First-principles data

Calculations on MgCd3SeSTe2 in Pm with HLE16 yield a CBM effective mass of 0.21 m_0.
With N12, we obtain for InTe in Fm-3m (-3% uniaxial strain along [111]) a lowest zone-centre optic mode frequency (negative when imaginary) of 74.19 cm⁻¹.